Calculated properties

formula  space group  system  observed  theory  remark  heat of formation [eV atom⁻¹]
tetragonal ZrVNi2Si4  P4mm  -  -  DFT (PBEsol)  -  -0.63
triclinic C8H7BrSe2  P-1  -  -  r²SCAN+D3(BJ)-ATM  -  0.04
orthorhombic NbAl3  Pmm2  -  NbAl3 (I4/mmm): formation enthalpy = -28.4 kcal/mol (298 K)  WC  -  -0.24
tetragonal Ba2ScC4  I4/mmm  -  -  DFT (PBEsol)  -  1.40
tetragonal Cu2CoGeTe4  I-42m  -  -  r2SCAN meta-GGA  not the ground state  -0.11
tetragonal Mo4Al  I4/m  -  -  rSCAN  doubtful: it includes the strain energy of another functional's geometry  -0.13
rhombohedral C4SO7  R3  -  -  DFT (PBEsol)  -  -0.47
orthorhombic NaVF3  Imma  -  -  DFT-LDA  doubtful: it includes the strain energy of another functional's geometry  -2.67
triclinic Sc4AsTeSe3  P1  P1 ordering  -  PET-OMAD-S (machine-learned potential)  -  -1.51
CuAl  P-6m2  -  CuAl (C2/m): formation enthalpy = -9.8 kcal/mol (298 K)  N12  doubtful: it relaxed to a cell whose proportions differ from the given one's by over 8%  0.06
hexagonal Hf6Bi2P  P-62m  -  -  SCAN+rVV10  -  -0.52
CuAg2VS3Se  Cm  -  -  HSE06 hybrid DFT  -  -0.56
triclinic CH3N3O2Se  P-1  -  -  HSE06+D3(BJ)  doubtful: it includes the strain energy of another functional's geometry  0.08
monoclinic Tl4C2SeS5  C2  -  -  vdW-DF  doubtful: it includes the strain energy of another functional's geometry  -0.30
rhombohedral Hf2NbMo3  R-3m  -  -  r2SCAN meta-GGA  -  -0.14
trigonal BaRhSeO6  P312  -  -  r2SCAN meta-GGA  doubtful  -1.43
TiSnTe4  Cmc21  -  -  r²SCAN+rVV10  -  -0.46
triclinic HfS2I2  P-1  -  -  PET-MAD-S 1.6+D3(BJ) (machine-learned potential)  -  -1.26
tetragonal Ta4Pt5  I4/mmm  -  -  DFT-LDA  doubtful: it includes the strain energy of another functional's geometry  -0.52
orthorhombic Mg2Zn3S5  Imm2  -  -  HSE06 hybrid DFT  -  -1.18
cubic LiScRhPt  F-43m  -  -  RPA@r²SCAN  -  -0.79
trigonal NbW3S5Te3  P3m1  -  -  DFT-LDA  doubtful: it includes the strain energy of another functional's geometry  -0.74
trigonal LaZrCo2Ge2  P-3m1  -  -  RPA@r²SCAN  -  -0.63
monoclinic C20H28I2O4  P21/c  -  -  PBEsol+D3(BJ)  doubtful: it includes the strain energy of another functional's geometry  -0.24
triclinic C26H26Br2N2Te3  P-1  -  -  MS0  doubtful: it includes the strain energy of another functional's geometry  -0.01
In3AlP2Sb2  C2  -  -  DFT-LDA  doubtful: it includes the strain energy of another functional's geometry  -0.14
tetragonal W3MoO12  I4mm  -  -  SCAN  doubtful: it includes the strain energy of another functional's geometry  -2.22
rhombohedral SrBiFeZrO6  R3  -  -  MS2  not the ground state; doubtful: it includes the strain energy of another functional's geometry  -2.37
hexagonal Hf3Zr3NiSb2  P-62m  -  -  r²SCAN+rVV10  -  -0.67
SnH3Cl  Cmc21  -  -  rev-vdW-DF2  doubtful: it includes the strain energy of another functional's geometry  -0.13
PuSn  Fm-3m  -  -  r2SCAN meta-GGA  not the ground state  -0.24
cubic Ag3AsSe4  P-43m  -  -  rSCAN  -  -0.07